Computed values

| Crystal | Space group | System | Theory | Result |
|---|---|---|---|---|
| CdI2-type silicon disulfide | - | - | phonons at Γ and the response to a field (r2SCAN+rVV10) | static relative permittivity supplied to AMSET 10.7; effective phonon energy for polar optical scattering 62 meV |
| Zn3Ba2As2O2 | No. 139 | - | r2SCAN | net spin moment 0.0 μB/atom |
| delafossite copper scandium oxide | No. 166 | - | r2SCAN | rigidity modulus 49 GPa; elastic modulus (E) 133 GPa |
| spinel hafnium(IV) nitride | - | - | DD-r2SCANH with spin-orbit coupling | difference between the lowest direct and fundamental band gaps (E_dir − Eg) in DD-r2SCANH 0.13 eV |
| Ba2ZnS3 (barium zinc sulfide) | No. 62 | - | G₀W₀@r2SCAN (with r2SCAN's spin-orbit coupling added) | smallest direct bandgap in single-shot GW (G₀W₀) with spin–orbit effects 3.60 eV |
| zinc-blende magnesium telluride | - | - | TASK | theoretical offset of the lowest direct gap above the band gap from the TASK meta-GGA 0.35 eV |
| La-Co-Ni compound La4CoNi | No. 26 | (102) surface plane, non-spin-polarized | r2SCAN | surface energy 0.9 J m-2 |
| As2S3 (arsenic trisulfide) | No. 14 | (010) surface plane | r2SCAN+rVV10 | valence band maximum below the vacuum level 6.0 eV |